DFT results

- Lu2Ti2O5Se2 [I4/mmm]: r2SCAN average surface energy of the equilibrium crystal shape 0.24 J/m2, area fraction of the dominant facet family in the Wulff shape 84 %, equilibrium crystal shape (ECS) elongation 1
- Ir2BiSb5 [C2/m], (110) surface: r2SCAN (remark: on the BiSb2 side of (110), nearest to Ir) r2SCAN saddle-point energy for H<sub>2</sub> dissociation -0.01 eV
- Cd<sub>2</sub>InSbO<sub>6</sub> [R3]: r2SCAN formation energy -1.57 eV/atom
- Nb<sub>2</sub>Sb<sub>3</sub>S<sub>4</sub> [P-1]: r²SCAN+D4 cell volume per atom 23.9 Å³ per atom
- LiScTe2 [Fd-3m]: r2SCAN shear modulus of elasticity 25 GPa, Young's modulus (Y) 62 GPa
- Sc<sub>4</sub>Ti<sub>3</sub>WN<sub>8</sub>(0 1 1) slab [Pmmn]: r2SCAN surface energy γ 2.23 J/m2
- Y<sub>7</sub>Cu<sub>15</sub>ZnTaO<sub>32</sub> [P1]: r²SCAN+U cell volume per atom 10.8 Å³ per atom
- Th3As5S [C2/m]: r2SCAN formation energy -1.44 eV/atom
- Ti<sub>3</sub>AlB<sub>4</sub> [P6<sub>3</sub>/mmc]: r2SCAN shear modulus of elasticity 178 GPa, Young's modulus (Y) 407 GPa
- AgCuIn<sub>2</sub>Te<sub>2</sub>Se<sub>2</sub> [C2]: r²SCAN+rVV10 calculated VBM–CBM gap 0.23 eV
- VNiPt<sub>2</sub> [P4/mmm], neutral nickel-site vacancy, Ni-rich growth conditions: r2SCAN formation energy 1.43 eV
- NiIrP<sub>6</sub> [Pn-3]: r2SCAN ρ 5.80 g/cm^3, decomposition energy (negative if stable) 37 meV per atom, cohesive energy 4.51 eV/atom, total density of states (TDOS) at E<sub>F</sub> 0.29 per eV per atom
- TcSi<sub>23</sub>O<sub>48</sub> [C2]: PBE0 ρ 2.62 g/cm^3, decomposition energy (negative if stable) 49 meV per atom
- LuHf<sub>2</sub>Os<sub>6</sub>(10-11) slab [R-3m]: r2SCAN surface energy γ 2.84 J/m2
- Zr<sub>2</sub>TiSi<sub>4</sub>SbSe [Amm2]: r2SCAN calculated VBM–CBM gap 0.00 eV
- Cs2Ti2O5 [C2/m]: r²SCAN+U+rVV10 formation energy -2.90 eV/atom
- AgAl<sub>3</sub>Sb<sub>2</sub>Te<sub>2</sub> [P-4m2]: r²SCAN+rVV10 formation energy -0.30 eV/atom
- Mg<sub>8</sub>Ni<sub>15</sub>RhO<sub>24</sub> [Cmm2]: r²SCAN+U cell volume per atom 9.3 Å³ per atom
- Pt<sub>3</sub>Te<sub>8</sub>(10-11) slab [R-3]: r2SCAN surface energy γ 0.29 J/m2
- LiSbSeS [Cc]: HSE06 calculated E<sub>g</sub>^dir 0.22 eV
- claudetite (As2O3) [P21/c], F on O's site: derived from HSE06, and from the study of a defect (r²SCAN+rVV10, against HSE06's band edges) formation energy of the ionized donor at the CBM 3.74 eV
- Ba<sub>2</sub>CaB<sub>2</sub>N<sub>4</sub> [R-3m]: HSE06 calculated VBM–CBM gap 3.27 eV
- VNiSi [P4/nmm]: r2SCAN largest atomic magnetic moment 1.33 Bohr magnetons, magnetization 0.00 T, abs(P(E<sub>F</sub>)) 0.00 %, magnetic energy difference ΔE = E<sub>other</sub> − E<sub>FM</sub> (lowest-energy other order) -104 meV per magnetic atom
- Fe<sub>4</sub>CoZn<sub>4</sub> [I4/mmm]: r2SCAN ρ 8.08 g/cm^3, cohesive energy 3.25 eV/atom, total density of states (TDOS) at E<sub>F</sub> 0.371 per eV per atom